r²SCAN+U run on In₃WO₆ [P1̄, triclinic] finished: E_f = -1.81 eV/atom
r²SCAN+rVV10 run on Al(NO₃)₂F [P1̄, triclinic] finished: E_f = -1.24 eV/atom
r²SCAN+rVV10 run on GaCl₂F [Immm, orthorhombic] finished: E_f = -1.88 eV/atom
r2SCAN run on BaMoS3 [Pnma] finished: E_f = -1.43 eV/atom
r2SCAN run on Zr₂Mn₃Al [R3̄m, rhombohedral] finished: E_f = -0.29 eV/atom
r²SCAN+rVV10 run on Cs₅Ag₅ZnAs₄ [P2/m, monoclinic] finished: E_f = -0.39 eV/atom
r²SCAN+U+rVV10 run on Rb₇Mn₂I₁₁ [Pc, monoclinic] finished: E_f = -1.43 eV/atom
r²SCAN+U run on Na8ZnMn2O3F8 [Cm] finished: E_f = -2.62 eV/atom
r2SCAN run on NaSr6Ni3O12 [R32] finished: E_f = -2.22 eV/atom
r²SCAN+rVV10 run on Nb₅CdGa₃ [P6₃/mcm, hexagonal] finished: E_f = -0.22 eV/atom
r2SCAN run on Y₃MoN₅ [Pnma, orthorhombic] finished: E_f = -1.49 eV/atom
r²SCAN+rVV10 run on AgSiTe2 [P-1] finished: E_f = -0.09 eV/atom